Computed values

With PBE, we obtain for a neutral Si vacancy (site 2 of 2) in Si2CGe [Pmc21] (32-atom cell, from the pure elements) a formation enthalpy of 1.17 eV. Calculations on a neutral selenium-on-molybdenum antisite in ordered Mo0.5W0.5Se2 [P-3m1] (36-atom cell, from the pure elements) with vdW-DF (remark: doubtful: it includes the strain energy of another functional's geometry) yield a formation enthalpy of 5.81 eV. Calculations on a chlorine dopant on a sulfur site (next to 3 W) in NbWS4 [P-6m2] (1 in 16) with PBE yield a mean density of states in a window of roughly ±0.4 eV centred on E_F of 0.384 states/eV per atom. With r2SCAN, we obtain for ordered Hf0.5Ti0.5O2(100) [Pmma] (3.9 Å film) an average nearest-neighbor distance of 1.903 Å, a geometric slab thickness excluding atomic radii of 2.406 Å and a shortest interatomic distance of 1.783 Å. With PBE+D3(BJ), we obtain for a two-dimensional structure of alpha-SnO (1 layer) an E_vac − E_VBM of 5.39 eV. Experimentally, SnO (P4/nmm) has an ionisation energy of 4.65 eV (film, p-type, measured in air, photoelectron spectroscopy in air). Calculations on TaTiV2Si8 [C222] with r2SCAN yield a calculated bandgap energy of 0.00 eV. Calculations on SnSi2Ge3N8 [Pm] with PBE (remark: doubtful: it includes the strain energy of another functional's geometry) yield a formation energy referenced to the P-6 phases of Sn3Ge3N8 and Si3Ge3N8 of 58.67 meV/atom. Calculations on A15 V3Sn with LDA (VWN) (remark: doubtful) yield a mean density of states in a window of roughly ±0.4 eV centred on E_F of 1.238 states/eV per atom.